Fe$_{4}$VHf$_{3}$ (P4/mmm, No. 123) by r2SCAN => slope of ln(magnetic moment) vs. ln(volume) 4.75, hydrostatic bulk modulus 119 GPa